First-principles data

La3CuGeS7 (space group P63, no. 173), Zr_La defect | r2SCAN with HSE06 band edges (remark: further charges may be stable) | emission linewidth at room temperature for hole capture by the 0 charge state: 0.33 eV
orthorhombic MgGeN2 (space group Pna21), Al on Ge's site | r2SCAN with HSE06 band edges (remark: further charges may be stable) | free-to-bound emission linewidth at room temperature (electron capture in charge state 0): 0.50 eV
K3Sm(PO4)2 (space group P21/m, no. 11), V_Sm defect | r2SCAN with HSE06 band edges (remark: further charges may be stable; By its imaginary polar vibration the perfect crystal would distort at 0 K, and these numbers are for the undistorted form) | free-to-bound emission linewidth at room temperature (electron capture in charge state -2): 0.84 eV
Mg2TeSe (space group P3m1), interstitial Se | r2SCAN+rVV10 with HSE06 band edges | free-to-bound emission linewidth at room temperature (electron capture in charge state -1): 0.53 eV
wolframite-type ScTaO4, Ta_Sc defect | hybrid DFT (HSE06) (remark: further charges may be stable) | emission linewidth at room temperature for hole capture by the +1 charge state: 0.69 eV
double perovskite Sr2InTaO6, La_Sr defect | r2SCAN with HSE06 band edges | emission linewidth at room temperature for hole capture by the 0 charge state: 0.68 eV
MgCdTe2 (space group P3m1, no. 156), Cd_i defect | r2SCAN+rVV10 with HSE06 band edges (remark: further charges may be stable) | emission linewidth at room temperature for hole capture by the 0 charge state: 0.29 eV
Zn3BeSe4 (space group P-43m, no. 215), V_Se defect | r2SCAN with HSE06 band edges | emission linewidth at room temperature for hole capture by the +1 charge state: 0.58 eV